Computed values

When a Zn atom (bonded to 4 O; 3.47 Å from the defect) at an O vacancy holding one H (charge -1; as H on metal; the missing O was bonded to 2 Ga and 1 Zn; nearest metals Zn at 1.6 Å, Ga at 1.8 Å, Zn at 3.0 Å, Ga at 3.2 Å and Zn at 3.3 Å) in a-GaZnO (Ga:Zn = 1:2) is calculated with LAK on r2SCAN geometries (remark: such values missed their lab check; a learned potential made the glass; metals trap two of the electrons, and in HSE06 such forms are almost never as stable as charge +1), the ⁶⁷Zn NQCC (C_Q) is 14.3 MHz.

We ran rev-vdW-DF2 on r2SCAN+rVV10 geometries on the reaction Si-C + NH3 → Si-NH2 + H-C of one molecule with one Si-C bond in amorphous hydrogenated silicon carbide (a-SiC:H) containing 42 at.% hydrogen (Si<sub>40</sub>C<sub>44</sub>H<sub>60</sub> model) (lowest found in a search over such bonds) (remark: the same calculation in r2SCAN+rVV10 missed its lab check on reaction energies; the glass is a bond-switching model) and found that its E(product) − E(empty glass) − E(free molecule) is -0.97 eV.

We ran r²SCAN on an O atom (bonded to 3 In and 1 Zn at 2.10 to 2.20 Å) in amorphous 1:2:1 indium-gallium-zinc oxide (defect-free, quenched sample 3) (remark: such values missed their lab check; a learned potential made the glass) and found that its nuclear quadrupole coupling constant C_Q of ¹⁷O is -2.94 MHz and its η (EFG) is 0.14.

When the loss of one F atom from adsorbed MoF<sub>5</sub> to the Mo(110) surface, leaving MoF<sub>4</sub>* and F*, at a boron precoverage of 23.2 atoms per nm² (1.12 nm² cell) is calculated with harmonic transition-state theory on r2SCAN+rVV10//rev-vdW-DF2 (remark: the same calculation in rev-vdW-DF2 missed its lab check on clean surfaces' barriers; a ligand has nearly left the adsorbed molecule; the saddle has no imaginary mode on a rigid slab), the log10(k<sub>f</sub>/s⁻¹) at 200 °C is 11.8, the log10(k<sub>f</sub>/s⁻¹) at 300 °C is 12.0 and the log10(k<sub>f</sub>/s⁻¹) at 400 °C is 12.2.

We ran harmonic transition-state theory on optB88-vdW//rev-vdW-DF2 on the conversion of AlH(N(CH<sub>3</sub>)<sub>3</sub>) adsorbed on Cu(111) into surface-bound Al(N(CH<sub>3</sub>)<sub>3</sub>) and one hydrogen adatom (remark: the same calculation in rev-vdW-DF2 missed its lab check on barriers) and found that its log10(k<sub>f</sub>/s⁻¹) at 200 °C is 9.0, its log10(k<sub>f</sub>/s⁻¹) at 300 °C is 9.7, its log10(k<sub>f</sub>/s⁻¹) at 400 °C is 10.1 and its log10 of the reverse rate constant in s⁻¹ at 300 °C, per site at unit coverages is 11.6.

When an O atom (bonded to 4 In at 2.09 to 2.25 Å) in non-crystalline In<sub>2</sub>O<sub>3</sub> (defect-free, quenched sample 4) is calculated with r2SCAN with semicore states (remark: such values missed their lab check; a learned potential made the glass), the nuclear quadrupole coupling constant C_Q of ¹⁷O is -2.55 MHz.

When gaseous GeCl2(OEt) (name: dichloro(ethoxo)germanium) is calculated with ωB97M-V//ωB97X-D3(BJ) (remark: not checked against measurements), the vertical ionisation energy (VIE) is 9.06 eV, the adiabatic ionisation energy is 7.91 eV, the vertical first electron affinity is 2.42 eV, the AEA is 3.57 eV and the anion VDE is 4.34 eV.

When MoCl5 adsorbed on a full inhibitor layer of butanethiol (bound by BuSH + OH* → C4H9S* + H2O; 5.7 per nm²), less one molecule per cell, on (0001) surface of wurtzite CoO bearing 5.7 bridging OH groups per square nanometre, representing cobalt native oxide (1.40 nm² cell, gas at 10 Pa) is calculated with transition-state theory on rev-vdW-DF2//r2SCAN+rVV10 (remark: not checked against measurements; it binds more strongly between the inhibitors; its electronic state is in doubt; rates may be too high at low temperature; the adsorbed precursor has a lower state, perhaps behind a barrier; the adsorbed precursor is ionized, so this holds only at about one per cell; this method nearly closes the oxide's gap; with estimated vibrations), the log₁₀ of the equilibrium fractional surface coverage of the undissociated molecule at 400 °C, reactions excluded is -6.2.